Simulation summary

compound, symmetry, case, functional, result, expt.
rhombohedral NbLiO3, R3c, -, PBE0@PBE, theoretical bandgap 6.15 eV, band gap 4.19 eV (ultraviolet reflectivity)
ZrHfCl8, P-1, "-3.6% (100) biaxial strain, out-of-plane dimension fixed", HSE06@PBE, theoretical minimum vertical band gap 5.093 eV, -